- monoclinic TaNbCSe2 [Cm]: r2SCAN-L D(E) averaged from about 0.4 eV below to about 0.4 eV above E_F 0.248 states/eV per atom
- triclinic potassium bismuth oxide (K3BiO4) [P-1], O_{i}[0] defect, 32-atom supercell, elemental reference states: DFT (LDA) (remark: doubtful: it includes the strain energy of another functional's geometry) ΔE_f -0.01 eV
- orthorhombic In4GaAsSb4 [Imm2]: PET-MAD-S 1.6 (machine-learned potential) cell volume per atom 32.4 Å³/atom
- rhombohedral Cd2Zn5S5Se2 [R3m], O_{i}[0] defect, supercell of 42 atoms: mTASK calculated maximum gap around the Fermi energy 3.006 eV, calculated energy gap between occupied and unoccupied states 3.006 eV
- PdTl2Br2Cl4 [I4/mmm]: hybrid DFT (HSE06) calculated bandgap energy 1.72 eV
- tetragonal intermetallic Co2AgCu (100) [I4/mmm], 3.6 Å thick film: vdW-DF (remark: doubtful) electron work function 4.14 eV
- Ag2CuSnSe4 [I-4], (100) surface, 8.8 Å film: GAM electron work function 4.97 eV
- monoclinic zirconium titanium nickel silicide (ZrTi2NiSi4) [Pm], vanadium at the Zr position, site fraction 1/4: r2SCAN+rVV10 (remark: doubtful: the average over energy may be far from the value at the Fermi level itself, and can even change the other way) D(E) averaged from about 0.4 eV below to about 0.4 eV above E_F 0.522 states/eV per atom